{"formula": "BN2Sc", "sg": "R-3m", "xc": "vdW-DF-cx", "remark": "doubtful: it includes the strain energy of another functional's geometry", "formation energy from the elements [eV atom⁻¹]": -0.74}
{"formula": "TiTaRu2 intermetallic", "sg": "P4/mmm", "xc": "MACE-MPA-0 (machine-learned potential)", "V/N [Å3/atom]": 15.2}